bare non-crystalline InGaZnO₄, surface Zn atom (bonded to 3 O, and to O of the adsorbate; 1.7 Å below the adsorbate-free surface's top heavy atom) beside intact adsorbed HCOOH, coverage 0.86 × 10¹⁴ cm⁻²; r2SCAN ΔSCF on r2SCAN+rVV10 geometries (remark: its lab check passed, but had no case like this; one small patch, and a learned potential made the glass; at best metastable, as a reacted form is lower); Zn 2p3/2 binding energy shift relative to the substrate peak: 0.45 eV; Zn 2p3/2 CLS in the initial-state approximation, relative to the substrate peak: 0.26 eV; final-state (screening) contribution to the Zn 2p3/2 binding energy shift from the substrate line: 0.19 eV